A Ti atom (bonded to 4 Br, and to Ru of the surface) of intact adsorbed TiBr4 on bare RuAl(110) (coverage 1.00 per nm²) was studied in r²SCAN+rVV10 (remark: partly dissociated, with a bond stretched by over 18%; at best metastable, as a reacted form is lower), where its smallest bond length d(Ti–Br) equals 2.56 Å, its longest Ti-Br bond distance equals 2.76 Å, its Ti(adsorbate)-Ru(surface) bond distance equals 2.11 Å and its vertical distance above the highest heavy atom of the adsorbate-free surface equals 2.0 Å.